Calculated properties

HfSiC2 [No. 160], (11-20) face, t_film = 5.0 Å; DFT-PBE; average nearest-neighbor distance: 1.936 Å; extent of the slab's atomic coordinates along the surface normal: 3.569 Å; shortest interatomic contact: 1.819 Å
MgCdTe2 [P3m1], (11-20) surface, 4.6 Å film; DFT (LDA); electron affinity: 3.23 eV